Simulation summary

We ran PBE0-D3(BJ)//ωB97X-D3(BJ) on the gas-phase dissociative electron attachment e⁻ + CuCl(NH2) → CuCl + NH2⁻ (remark: not checked against measurements; the double hybrid and the other functionals disagree) and found that its thermochemical onset at 0 K is 1.88 eV.
We ran r2SCAN-D4//ωB97X-D3(BJ) on the gas-phase dissociative ionization e⁻ + FeCp(NH2) → Fe(NH2)⁺ + Cp + 2 e⁻ (remark: not checked against measurements) and found that its thermochemical onset at 0 K is 10.75 eV.
When the gas-phase ion-pair formation e⁻ + Si(nBu)Cl2 → Si(nBu)Cl⁺ + Cl⁻ + e⁻ is calculated with r2SCAN-D4//ωB97X-D3(BJ) (remark: not checked against measurements), the thermochemical onset at 0 K is 7.67 eV.
We ran CCSD(T)//ωB97X-D3(BJ) on the reaction SbH2F(g) + e⁻ → SbH2⁻(g) + F(g) (remark: not checked against measurements) and found that its thermochemical onset at 0 K is 3.03 eV.
When the gas-phase dissociative electron attachment e⁻ + Ag(Me-amd) → Ag + Me-amd⁻ (Me-amd: N,N'-dimethylacetamidinato) is calculated with ωB97M-V//ωB97X-D3(BJ) (remark: not checked against measurements), the thermochemical onset at 0 K is 0.34 eV.
When the gas-phase electron-impact dissociative ionization e + TiCl(OH)2 → TiCl(OH)⁺ + OH + 2e is calculated with PBE0-D3(BJ)//ωB97X-D3(BJ) (remark: not checked against measurements), the thermochemical onset at 0 K is 12.32 eV.
We ran B2GP-PLYP-D3(BJ)//ωB97X-D3(BJ) on the gas-phase ion-pair formation e⁻ + SiMe2Br → SiMeBr⁺ + CH3⁻ + e⁻ (remark: not checked against measurements) and found that its thermochemical onset at 0 K is 10.80 eV.
We ran PBE0-D3(BJ)//ωB97X-D3(BJ) on the gas-phase dissociative ionization e⁻ + Si(OH)(OtBu)3 → Si(OH)(OtBu)2 + OtBu⁺ (rearranged) + 2 e⁻ (remark: not checked against measurements) and found that its thermochemical onset at 0 K is 11.05 eV.